(110) FeNiSi4 surface (I41/amd), spin polarization neglected / r2SCAN / specific surface energy 1.76 J/m^2
Mg3V2O8 (R-3m), (02-21) surface / r2SCAN / specific surface energy 1.04 J/m^2
(10-1) NaGeNbO5 surface (Cc) / r2SCAN+rVV10 / specific surface energy 1.27 J/m^2
(001) Ca5Hg7O12 surface (C2/c) / r2SCAN / specific surface energy 0.48 J/m^2
Ge3Te4S2 (Fdd2), (111) surface / r2SCAN / specific surface energy 0.11 J/m^2
CaNiGa3 (Pm-3m), (210) surface, no spin / r2SCAN (remark: perhaps lowered by a distortion) / specific surface energy 0.74 J/m^2
Zn2BiSb3 (P21/c), (001) surface / r2SCAN / specific surface energy 0.35 J/m^2
(201) KAuH3 surface (P4/mbm) / r2SCAN+rVV10 / specific surface energy 0.36 J/m^2
(10-13) Sc4ZrP5 surface (P63/mmc) / PBEsol / specific surface energy 1.58 J/m^2
(101) Na4Ag2O surface (P4/nmm) / r2SCAN / specific surface energy 0.31 J/m^2
(110) Li6ScGaN4 surface (I213) / r2SCAN / specific surface energy 1.38 J/m^2
OsTe3 (Pnnm), (103) surface / r2SCAN+rVV10 / specific surface energy 0.69 J/m^2